DFT results

HgCd2STe2(010) (Imm2, no. 44), 4.5 Å thin film by SCAN (remark: doubtful: it includes the strain energy of another functional's geometry) -> surface energy per unit area 0.20 J/m2
In2PAs (R3m), (11-20) surface, 8.5 Å film by PET-OMAD-S (machine-learned potential) -> surface energy per unit area 0.59 J/m2
WZrC(11-20) (P3m1, no. 156), 4.7 Å thin film by DFT-PBE (remark: doubtful: it includes the strain energy of another functional's geometry) -> surface energy per unit area 2.54 J/m2
PdCo2S4 (Fd-3m) by DFT (LDA) -> formation energy per atom -0.66 eV per atom
SnTiGe4O12 (C2, no. 5) by HSE03 (remark: doubtful: it includes the strain energy of another functional's geometry) -> enthalpy of mixing ΔH_mix from the C2/c end members TiGe2O6 and SnGe2O6 -1.197 meV atom⁻¹
Al3In2P4As(100) (Imm2, no. 44), 6.0 Å thin film by HSE06@PBE -> electron affinity χ 4.73 eV
zinc silicon phosphide (P3m1, no. 156) by MS2 (remark: doubtful: it includes the strain energy of another functional's geometry) -> formation energy per atom -0.15 eV per atom; vs lab value: ZnSiP2 (I-42d): formation enthalpy -123.9 kJ/mol, or -0.321 eV/atom
ordered AlAs0.75Sb0.25 (R3m, no. 160), tellurium atom occupying an arsenic lattice site (site 2 of 3), on 1 of 12 sublattice sites by DFT-PBE -> lattice constant a 4.185 Å, length of lattice vector c 40.54 Å, average distance from the impurity site to the 4 nearest atoms 2.740 Å, volumetric strain based on volume per atom 1.822 %
NiSi2 (Fm-3m), (110) surface, 9.6 Å film by DFT-PBE -> vacuum work function 4.76 eV; vs lab value: NiSi2 (Fm-3m): work function 5.03 eV
PdPtGeSi(100) (Pmn2_1, no. 31), 7.1 Å thin film by DFT-PBEsol -> average nearest-neighbor distance 2.399 Å, distance between the top and bottom atomic planes of the slab 5.504 Å, closest atom–atom distance 2.328 Å
LaYO3 (P3m1), (11-20) surface, 7.6 Å film by PBE0@PBE -> calculated minimum direct energy gap 5.246 eV
PdPtFe2 (Pmmm, no. 47) by MACE-MPA-0 (machine-learned potential) -> bulk elastic modulus 187 GPa